Cr-Co-Ni compound Cr2CoNi in Pmmm | r2SCAN | wavelength of the reflectance dip 700 nm | reflectivity at the bottom of the spectral dip 53 %
potassium zinc actinium fluoride (K2Zn3AcF12) in R-3m | r2SCAN | theoretical fundamental gap including spin–orbit effects 0.00 eV